Calculated properties

| crystal | system | theory | remark | result |
|---|---|---|---|---|
| Cr at the Σ11 (113)[1-10] symmetric tilt grain boundary in bcc Mo | most stable site, one solute atom per 0.99 nm² | r2SCAN | - | shortest Cr–Mo interatomic distance involving the solute 2.39 angstrom; Bader partial charge of the Cr impurity atom 0.05 e; atomic magnetic moment of the Cr solute, Hirshfeld partitioning 0.00 μ_B; volume of the Voronoi polyhedron around the Cr solute 13.9 Å³ |
| interfacial Cr in the Mo(110)/Ta-TaN(0001) coincidence interface (Ta-terminated TaN, WC structure type) | most stable solute position, Γ = 1/1.05 atoms/nm², 15:14 interface supercell, twisted by 0.4°, TaN lattice strained 1.4% and -0.7% | r2SCAN | an idealized interface, with no sites tried inside the TaN | shortest Cr–Mo interatomic distance involving the solute 2.65 angstrom; shortest Cr–Ta interatomic distance involving the solute 2.76 angstrom; Bader partial charge of the Cr impurity atom 0.25 e; atomic magnetic moment of the Cr solute, Hirshfeld partitioning 1.88 μ_B; volume of the Voronoi polyhedron around the Cr solute 16.0 Å³ |